| Formula | System | Method | Remark | Shortest bond between an Mo atom of the adsorbate and an Mo atom of the surface [Å] | Minimum bond length from adsorbed-species molybdenum to surface silicon [Å] | Minimum bond length from adsorbed-species fluorine to surface silicon [Å] | Minimum bond length from adsorbed-species fluorine to surface molybdenum [Å] | Length of the longest Mo-F bond within the adsorbed species [Å] |
|---|---|---|---|---|---|---|---|---|
| MoF5* on Si-terminated Mo3Si(110) precovered by N(CH3)2* at 3.0 nm⁻² | slab cell with a surface area of 1.35 nm² | rev-vdW-DF2 | the layer rearranges into a higher form than its reference, and a lower one may exist | 2.66 | 2.66 | 1.82 | 2.24 | 2.13 |